Simulation summary

formula; space group; case; theory; remark; result; experimental value
zirconium disilicide(021); Cmcm; outer planes as cut: Si/Si/Zr/Zr at depths of 0.0/0.4/1.0/1.3 Å, axes: 3.7 × 14.8 × 3.7 Å; optB88-vdW//rev-vdW-DF2; not checked against measurements; workfunction 4.93 eV; ZrSi2 (Cmcm): work function = 3.95 eV
a stack of WSe2, MoSe2 and WSe2 (bottom to top) in AbA BaB AbA stacking; -; sites lettered from the bottom, anions in capitals, strained to a common lattice; r2SCAN+rVV10; not checked against measurements; "VB edge position at Γ relative to E_vac on the upper side -5.203 eV; layer-projected weight of the valence band maximum (VBM) on layer 1 from the bottom 24 %; layer-projected weight of the valence band maximum (VBM) on layer 2 from the bottom 52 %; layer-projected weight of the valence band maximum (VBM) on layer 3 from the bottom 24 %; conduction band minimum at K relative to the top vacuum level -3.971 eV; fraction of the CBM state localized on layer 1 from the bottom 0.00 %"; -
(101) surface of α-cristobalite SiO2 with a single-silanol density of 4.9 nm⁻²; -; "O atom (in C10H11HfO; bonded to H and Hf; accepting an H bond from O, donating an H bond to O) of the adsorbed product of the step O-Hf(C5H5)2Cl* + H2O → O-Hf(C5H5)2(OH)* + HCl (earlier: HfCp2Cl2 binds at O-H and loses Cl as HCl), surface coverage 0.61 nm⁻²"; HSE06 ΔSCF on r2SCAN+rVV10 geometries; "its lab check passed, but had no case like this; the product may have lower forms"; "O 1s XPS binding energy referred to the vacuum level of the surface before adsorption and calibrated to a single measured peak 536.82 eV; EB(O 1s) − EB(substrate O 1s) -1.13 eV"; -
non-crystalline In–Ga–Zn oxide with [In]:[Ga]:[Zn] = 2:2:1; -; "In atom (bonded to 7 O; 3.27 Å from the defect) at interstitial H (charge -1; as a hydroxyl; nearest metals Zn at 2.6 Å, In at 2.7 Å, In at 2.8 Å, In at 3.0 Å and Ga at 3.2 Å)"; LAK on r2SCAN geometries; "such values missed their lab check, which had only other elements; a learned potential made the glass; metals trap two of the electrons, and in HSE06 such forms are almost never as stable as charge +1; includes a lasting rearrangement of the glass"; ¹¹⁵In quadrupole coupling C_Q (eQV_zz/h) 233 MHz; -
threefold-coordinated Ga with a dangling bond, bonded to two As and one O, near the interface of Al2O3 on the cation-terminated In0.5Ga0.5As(001) surface; -; 0.5 Å into the In0.5Ga0.5As from interface 2, the lower cation-terminated (001) face of In0.5Ga0.5As against Al2O3, total charge 0, reaction: Ga• + H2 → Ga-H + H; DFT (r2SCAN); "one path at one site in one model; the released atom ends up bonded, not free; the end is hardly a minimum; not checked against measurements"; reverse reaction barrier 0.02 eV; -
indium monophosphide; -; Si at an interstitial site; r2SCAN+rVV10; -; net atomic charge of Si from Bader analysis, defect charge state +2 0.81 e; -
elemental silicon; -; Au on a lattice site adjacent to Al on a lattice site, charge -1, spin 1/2, about Cs symmetry, nucleus: Au with 3 Si at 2.36 to 2.40 Å and 1 Al at 2.53 Å, part of the defect, 2.4 Å from the atom with the most spin; PBEsol on HSE06 geometries; -; Voronoi spin population of the atom 0.142 electrons; -
pair of neutral Cd and Ba atoms in vacuum; -; lowest state found, head-on (180° c.m. scattering), c.m. energies; scalar-relativistic Hartree-Fock; not checked against measurements; "minimum internuclear distance at a collision energy of 1 eV 2.940 angstrom; minimum internuclear distance at a collision energy of 3 eV 2.473 angstrom; minimum internuclear distance at a collision energy of 10 eV 1.987 angstrom; minimum internuclear distance at a collision energy of 30 eV 1.610 angstrom; minimum internuclear distance at a collision energy of 100 eV 1.266 angstrom; minimum internuclear distance at a collision energy of 300 eV 1.003 angstrom"; -